{"formula": "(1 0 0)-oriented Pb4Se5Sn surface", "sg": "Immm, #71", "case": "film thickness 8.6 Å", "xc": "DFT-PBEsol", "surface energy [J m⁻²]": 0.34}
{"formula": "ZrSiO4", "sg": "I41/amd", "case": "Mg substituting for Si, 1 in 6", "xc": "DFT (r2SCAN)", "unit-cell edge length a [Å]": 6.639, "c [Å]": 6.135, "mean dopant-site bond length (CN = 4) [Å]": 1.846, "change in average atomic volume [%]": 2.822}
{"formula": "(1 0 0)-oriented As4BeGe2Zn surface", "sg": "I-4, #82", "case": "film thickness 13.8 Å", "xc": "DFT-PBEsol", "surface energy [J m⁻²]": 0.99}
{"formula": "As2CuMg2O8", "sg": "P-1, #2", "xc": "DFT-PBEsol", "bulk modulus [GPa]": 73}
{"formula": "ScGe2TaO8", "sg": "I-4m2", "case": "neutral Ge vacancy (site 1 of 2), 24-atom cell", "xc": "DFT (r2SCAN)", "M_tot per cell [μ_B]": 4}
{"formula": "Co7Cu3", "sg": "P3m1, #156", "case": "Li incorporated on the Cu sublattice (Li_Cu) (site 1 of 3), x_Li = 8.33%", "xc": "vdW-DF-cx", "density of states within about 0.4 eV of the Fermi energy [states/eV per atom]": 0.872, "spin polarization near E_F [%]": -46.87, "M_tot per cell [μ_B]": 43.11, "largest atomic spin magnetic moment [μ_B]": 1.558}
{"formula": "Co2Ir2Ru", "case": "slab cut parallel to the (0001) plane, around 10 Å in thickness, indices relative to the ordered structure's axes", "xc": "BEEF-vdW", "remark": "doubtful", "E_vac − E_F [eV]": 5.65}
{"formula": "OSc6Sn2", "sg": "P-3m1, #164", "xc": "DFT (r2SCAN)", "density of states within about 0.2 eV of the Fermi energy [states/eV per atom]": 1.166}